Computed values

r2SCAN meta-GGA predicts that orthorhombic intermetallic Fe7Ni in No. 47 ((001)-plane biaxial strain: -2.25%) has a cell volume per atom of 11.3 Å³ per atom. DFT (PBEsol) predicts that tetragonal manganese silicide (Mn3Si4) in No. 139 (spin-paired calculation) has a cell volume per atom of 10.9 Å³ per atom.